Computed values

[optB88-vdW//r2SCAN+rVV10] bare (110) face of tungsten, reaction Hf(NMe2)4 → C8H23HfN4* + H* (by C-H scission; Hf(NMe2)4 = tetrakis(dimethylamido)hafnium) at a full inhibitor layer of trimethoxy(propyl)silane (bound by Si(nPr)(OMe)3 → SiC5H13O2* + CH2O* + ½ H2; 2.0 per nm²), less one molecule per cell,, simulation cell cross-section 1.48 nm² (remark: not checked against measurements; the reference layer relaxed to a lower form): TS energy relative to separated reactants = -1.43 eV, barrier height measured from the adsorbed state = 0.46 eV, change in transition-state energy on inhibition, inhibited minus uninhibited, most favourable site on each surface = 1.49 eV, reaction energy from the separated reactants to the adsorbed products = -2.65 eV
[optB88-vdW//r2SCAN+rVV10] bare (0001) face of ruthenium, reaction HfCp(NMe2)3 → C11H22HfN3* + H* (by C-H scission; HfCp(NMe2)3 = (cyclopentadienyl)tris(dimethylamido)hafnium) at a full inhibitor layer of thiophene (bound by thiophene → C4H4S*; 2.5 per nm²), less one molecule per cell,, simulation cell cross-section 1.57 nm² (remark: not checked against measurements): TS energy relative to separated reactants = -0.74 eV, barrier height measured from the adsorbed state = 0.48 eV, change in transition-state energy on inhibition, inhibited minus uninhibited, most favourable site on each surface = 1.44 eV, reaction energy from the separated reactants to the adsorbed products = -1.04 eV
[r2SCAN+rVV10] Cu2O(100) with 5.6 bridging OH/nm² (model of native copper oxide), reaction [C6H6N]* + HfCl4 → Cl* + [C6H6N]HfCl3 at a full inhibitor layer of aniline (bound by aniline + OH* → C6H6N* + H2O; 4.2 per nm²), less one molecule per cell,, simulation cell cross-section 1.43 nm² (remark: not checked against measurements; a surface atom is drawn up, over an unknown barrier; from a constrained structure, not a true saddle; the products lie above the transition state): TS energy relative to separated reactants = -0.38 eV
[r2SCAN+rVV10] amorphous SiO2 with 4.1 OH per nm², reaction [C2H3O2]* + Ru(EtCp)(NC4H4) → EtCp* + [C2H3O2]Ru(NC4H4) (Ru(EtCp)(NC4H4) = (ethylcyclopentadienyl)(pyrrolyl)ruthenium) at a full inhibitor layer of acetic acid (bound by AcOH + OH* → C2H3O2* + H2O; 3.4 per nm²), 1.45 nm² cell (remark: not checked against measurements; a higher saddle may lie on the way; from a constrained structure, not a true saddle; one patch of a glass that a learned potential made; the slab has a lower form): TS energy relative to separated reactants = 1.97 eV, barrier height measured from the adsorbed state = 2.73 eV
[rev-vdW-DF2//r2SCAN+rVV10] bare (111) face of platinum, reaction Ru(tmm)(CO)3 → C7H5O3Ru* + H* (by C-H scission; Ru(tmm)(CO)3 = tricarbonyl(trimethylenemethane)ruthenium) at a full inhibitor layer of trimethoxy(propyl)silane (bound by Si(nPr)(OMe)3 → SiC6H15O3* + ½ H2; 1.8 per nm²), simulation cell cross-section 1.67 nm² (remark: not checked against measurements; an unconfirmed saddle): TS energy relative to separated reactants = 1.23 eV, barrier height measured from the adsorbed state = 1.68 eV, change in transition-state energy on inhibition, inhibited minus uninhibited, most favourable site on each surface = 3.55 eV
[optB88-vdW//r2SCAN+rVV10] amorphous Al2O3 with 7.2 OH per nm², reaction O-H* + MoO2Cl2 → O-MoO2Cl* + HCl at a full inhibitor layer of benzotriazole (bound by benzotriazole + OH* → C6H4N3* + H2O; 3.6 per nm²), less one molecule per cell,, 1.11 nm² cell (remark: not checked against measurements; one patch of a glass that a learned potential made; the slab has a lower form): TS energy relative to separated reactants = -0.42 eV, barrier height measured from the adsorbed state = 0.95 eV, reaction energy from the separated reactants to the adsorbed products = -0.63 eV, reaction energy from the separated reactants to the separated products = -0.34 eV
[HSE06-D3(BJ)//r2SCAN+rVV10] β-Si3N4(0001) with surface group densities of 6.0 nm⁻² (OH) and 6.0 nm⁻² (NH), reaction O-H* + Ru(tmm)(CO)3 → O-Ru(CO)3(tmm·H)* (Ru(tmm)(CO)3 = tricarbonyl(trimethylenemethane)ruthenium) at a full inhibitor layer of (dimethylamino)trimethylsilane (bound by SiMe3(NMe2) + H* → SiC3H9* + C2H7N; 2.0 per nm²), less one molecule per cell,, simulation cell cross-section 1.50 nm² (remark: not checked against measurements; the slab has a lower form): TS energy relative to separated reactants = 0.73 eV, barrier height measured from the adsorbed state = 1.46 eV, change in transition-state energy on inhibition, inhibited minus uninhibited, most favourable site on each surface = -0.09 eV, reaction energy from the separated reactants to the adsorbed products = -0.55 eV
[optB88-vdW//r2SCAN+rVV10] bare (110) face of molybdenum, reaction [C4H9S]* + SiH2(NEt2)2 → NEt2* + [C4H9S]SiH2(NEt2) (SiH2(NEt2)2 = bis(diethylamino)silane) at a full inhibitor layer of butanethiol (bound by BuSH → C4H9S* + ½ H2; 5.9 per nm²), less one molecule per cell,, simulation cell cross-section 1.54 nm² (remark: not checked against measurements; from a constrained structure, not a true saddle): TS energy relative to separated reactants = 4.28 eV, barrier height measured from the adsorbed state = 5.06 eV